Mn in place of Ni at the Σ = 9 (221) symmetric tilt grain boundary (tilt axis [1-10]) in CsCl-type NiAl, 1 solute atom per 0.74 nm² by RPBE (remark: not checked against measurements) => segregation energy from a substitutional site in bulk NiAl (negative if bound) (most stable site) -0.43 eV